rhombohedral Ba4HfO6 in R-3c, No. 167, temperature: 300, mass of: Hf, mass: 91.2
functional: Boltzmann equation in r2SCAN, with Hf's mass set to 91.2
share of the lattice thermal conductivity that is tunnelling between modes at 300 K by the Boltzmann equation in r2SCAN, with one element's mass changed: 17.68 %
share of the heat-carrying phonons' scattering that is by four-phonon collisions at 300 K by the Boltzmann equation in r2SCAN, with one element's mass changed: 9.6 %
free path beyond which half of the heat is carried at 300 K by the Boltzmann equation in r2SCAN, with one element's mass changed: 14.1 nm
lattice thermal conductivity along a at 300 K by the Boltzmann equation in r2SCAN, with one element's mass changed: 1.86 W/(m K)
lattice thermal conductivity along b at 300 K by the Boltzmann equation in r2SCAN, with one element's mass changed: 1.86 W/(m K)
lattice thermal conductivity along c at 300 K by the Boltzmann equation in r2SCAN, with one element's mass changed: 2.83 W/(m K)

wurtzite-stannite copper zinc germanium sulfide, temperature: 300, mass of: Ge, mass: 28.1
functional: Boltzmann equation in r2SCAN, with Ge's mass set to 28.1
share of the lattice thermal conductivity that is tunnelling between modes at 300 K by the Boltzmann equation in r2SCAN, with one element's mass changed: 2.05 %
share of the heat-carrying phonons' scattering that is by four-phonon collisions at 300 K by the Boltzmann equation in r2SCAN, with one element's mass changed: 13.3 %
free path beyond which half of the heat is carried at 300 K by the Boltzmann equation in r2SCAN, with one element's mass changed: 209.3 nm
lattice thermal conductivity along a at 300 K by the Boltzmann equation in r2SCAN, with one element's mass changed: 8.14 W/(m K)
lattice thermal conductivity along b at 300 K by the Boltzmann equation in r2SCAN, with one element's mass changed: 7.14 W/(m K)
lattice thermal conductivity along c at 300 K by the Boltzmann equation in r2SCAN, with one element's mass changed: 8.88 W/(m K)

rhombohedral RbScO2 in R-3m, No. 166, temperature: 300, mass of: Sc, mass: 160.0
functional: Boltzmann equation in r2SCAN, with Sc's mass set to 160
share of the lattice thermal conductivity that is tunnelling between modes at 300 K by the Boltzmann equation in r2SCAN, with one element's mass changed: 1.71 %
share of the heat-carrying phonons' scattering that is by four-phonon collisions at 300 K by the Boltzmann equation in r2SCAN, with one element's mass changed: 12.0 %
free path beyond which half of the heat is carried at 300 K by the Boltzmann equation in r2SCAN, with one element's mass changed: 20.5 nm
lattice thermal conductivity along a at 300 K by the Boltzmann equation in r2SCAN, with one element's mass changed: 10.53 W/(m K)
lattice thermal conductivity along b at 300 K by the Boltzmann equation in r2SCAN, with one element's mass changed: 10.53 W/(m K)
lattice thermal conductivity along c at 300 K by the Boltzmann equation in r2SCAN, with one element's mass changed: 5.80 W/(m K)

rhombohedral Lu3GaO6 in R-3, No. 148, temperature: 300, mass of: O, mass: 58.7
functional: Boltzmann equation in r2SCAN, with O's mass set to 58.7
share of the lattice thermal conductivity that is tunnelling between modes at 300 K by the Boltzmann equation in r2SCAN, with one element's mass changed: 7.18 %
share of the heat-carrying phonons' scattering that is by four-phonon collisions at 300 K by the Boltzmann equation in r2SCAN, with one element's mass changed: 2.8 %
free path beyond which half of the heat is carried at 300 K by the Boltzmann equation in r2SCAN, with one element's mass changed: 46.8 nm
lattice thermal conductivity along a at 300 K by the Boltzmann equation in r2SCAN, with one element's mass changed: 6.59 W/(m K)
lattice thermal conductivity along b at 300 K by the Boltzmann equation in r2SCAN, with one element's mass changed: 6.59 W/(m K)
lattice thermal conductivity along c at 300 K by the Boltzmann equation in r2SCAN, with one element's mass changed: 5.87 W/(m K)